According to DFT (PBEsol), Ce3P4 (space group R-3m, no. 166) has a formation energy of -1.07 eV per atom.

According to optB86b-vdW, ordered Mg0.75Zn0.25Te (space group R-3m, no. 166) has a formation energy of -0.67 eV per atom.

According to HSE06 hybrid DFT, Y2N (space group P-3m1, no. 164) has a formation energy of -1.11 eV per atom.

According to HSE06 hybrid DFT, NaYW2O8 (space group I-4, no. 82) has a formation energy of -2.55 eV per atom.

According to DFT-LDA, In5GaN6 (space group P31m, no. 157) (remark: doubtful: it includes the strain energy of another functional's geometry) has a formation energy of -0.29 eV per atom.

At the DFT-LDA level, MgAgZn (space group Imma) shows a formation energy of -0.21 eV per atom.

According to WC, ordered WSi0.5Ge1.5 (space group C2, no. 5) (remark: doubtful: it includes the strain energy of another functional's geometry) has a formation energy of 0.08 eV per atom.

At the HSE06 hybrid DFT level, NiAgCu3 (space group R3m, no. 160) (remark: doubtful) shows a formation energy of 0.09 eV per atom.

According to HSE06 hybrid DFT, Mg3Hf2ZrPd6 (space group Immm) has a formation energy of -0.82 eV per atom.

According to HSE06 hybrid DFT, MgZnSn2P3Sb (space group P1) has a formation energy of -0.25 eV per atom.

At the WC level, NaLaIn2I6 (space group R3, no. 146) (remark: doubtful: it includes the strain energy of another functional's geometry) shows a formation energy of -1.16 eV per atom.

According to SevenNet-0 (machine-learned potential), CoGe2Al6 (space group P-62m, no. 189) has a formation energy of -0.19 eV per atom.

At the optB86b-vdW level, Rb2PtO2 (space group Immm, no. 71) (remark: doubtful: it includes the strain energy of another functional's geometry) shows a formation energy of -1.18 eV per atom.

At the DFT (PBEsol) level, LaNiCu2 (space group R3m, no. 160) shows a formation energy of -0.18 eV per atom.

According to HSE06 hybrid DFT, Mg2LiGaS4 (space group I-42m, no. 121) has a formation energy of -1.34 eV per atom.

At the r2SCAN+SOC level, Sc4PAsBi2 (space group P2/m, no. 10) shows a formation energy of -1.22 eV per atom.

According to DFT-LDA, Li2GeSSe2 (space group Cmc21, no. 36) has a formation energy of -0.83 eV per atom.

At the PBEsol+D3 level, Mg2SnSiP4 (space group I-4, no. 82) (remark: doubtful: it includes the strain energy of another functional's geometry) shows a formation energy of -0.36 eV per atom.

At the SevenNet-l3i5 (machine-learned potential) level, LaRhZnGe2 (space group I-4m2) shows a formation energy of -0.70 eV per atom.

According to r2SCAN meta-GGA, Ag2AlBTe3Se (space group P1, no. 1) has a formation energy of -0.20 eV per atom.

According to DFT (PBEsol), Ra2SrCaBr8 (space group C2/m) has a formation energy of -2.26 eV per atom.

At the PET-OMat-S (machine-learned potential) level, ScTaTiFe3 (space group I4/mmm, no. 139) shows a formation energy of -0.28 eV per atom.

According to r2SCAN meta-GGA, BiGaO3 (space group R3c, no. 161) has a formation energy of -1.68 eV per atom.

At the LAK level, Ni2CuSn (space group P63/mmc, no. 194) shows a formation energy of 0.12 eV per atom.

At the SevenNet-l3i5 (machine-learned potential) level, CaTeF6 (space group C2/m, no. 12) shows a formation energy of -2.81 eV per atom.

At the HSE06 hybrid DFT level, Li2SnPbSe3 (space group Cm) shows a formation energy of -0.85 eV per atom.

At the mBEEF level, AgAuIn2 (space group Amm2, no. 38) (remark: doubtful: it includes the strain energy of another functional's geometry) shows a formation energy of -0.17 eV per atom.

At the WC level, CdIn4P4Se (space group R3m) (remark: doubtful: it includes the strain energy of another functional's geometry) shows a formation energy of -0.26 eV per atom.

According to DFT (PBEsol), Zr3Cu4Ge2 (space group P-62m) has a formation energy of -0.55 eV per atom.

According to HSE06 hybrid DFT, Pt3Pd3Ag3AlIn2 (space group Cmm2, no. 35) has a formation energy of -0.51 eV per atom.

According to DFT (PBEsol), YAgGa2Al (space group I-4m2, no. 119) has a formation energy of -0.50 eV per atom.

At the r2SCAN meta-GGA level, NaGaBr3 (space group C2/m, no. 12) shows a formation energy of -1.36 eV per atom.